B2 nickel monoaluminide (1 1 0) surface, t_film = 12.2 Å by GGA-PBE (remark: doubtful: it includes the strain energy of another functional's geometry) => surface energy 1.55 J/m2
Hf2CN (P4/mmm), (110) surface, 4.5 Å film by rev-vdW-DF2 => surface energy 2.13 J/m2